DFT results

| compound | symmetry | case | theory | remark | result |
|---|---|---|---|---|---|
| calcium gallium aluminum sulfide CaGaAlS4 | #63 | V_{S}[0] defect (4-fold site), 56-atom simulation cell | GGA-PBEsol | - | largest atomic shift in the host crystal 0.521 Å |
| La3ScO | Pm-3m | neutral La vacancy, 35-atom cell | DFT-LDA | - | electronic DOS in a window of about ±0.4 eV centered on the Fermi energy 1.051 states/eV per atom |
| HfTiS2Se2 | #10 | - | r2SCAN+D3(BJ) | - | unit cell dimension a 5.976 Å; cell parameter along the b axis 3.584 Å; c-axis length 6.206 Å; mass per unit volume 5.603 g/cm^3; average nearest-neighbour interatomic distance 2.498 Å; average distance between Ti and its 6 nearest neighbours 2.524 Å |
| intermetallic Ti3MoRh2 | #164 | Ru_{Rh} defect (next to 8 Ti), substitution level 1/12 | r²SCAN | - | unit cell dimension a 4.387 Å; c-axis length 10.71 Å; mean dopant–neighbour distance over the 8 closest atoms 2.655 Å; relative change in volume per atom -0.007 % |
| intermetallic RuIr3Co | #12 | (1 0 0) facet, d_slab = 9.7 Å | GGA-PBEsol | - | calculated bandgap 0.00 eV |
| copper molybdenum chloride Cu2MoCl6 | - | V_{Cl}[0] defect in a sheet, supercell size: 36 atoms, reference: pure elements | PET-OMat-S (machine-learned potential) | - | defect formation energy 2.11 eV |
| intermetallic ScIrAu2 | #123 | H_{i}[0] defect, supercell size: 32 atoms, reference: pure elements | vdW-DF3-opt2 | doubtful: it includes the strain energy of another functional's geometry | defect formation energy 0.81 eV |
| Au2InAl3 | P-4m2 | Ge substituting for In, 1 in 4 | r²SCAN | - | substitution energy 0.54 eV |
| CaPS3 | #14 | Sb_{S} defect (site 2 of 3), substitution level 1/24 | HSE | - | unit cell dimension a 6.628 Å; cell parameter along the b axis 7.310 Å; c-axis length 11.34 Å; mean nearest-neighbor distance dNN of the dopant site 2.476 Å; relative change in volume per atom 2.169 % |
| yttrium indium oxide Y6In2O | #225 | - | BEEF-vdW | - | electronic DOS in a window of about ±0.4 eV centered on the Fermi energy 0.912 states/eV per atom |
| titanium vanadium carbide Ti2V2C3 | #12 | - | r²SCAN | doubtful: it includes the strain energy of another functional's geometry | E_f -0.86 eV per atom |
| AtBr2Cl | Cmc21 | - | RS-DDH | - | calculated bandgap 1.90 eV |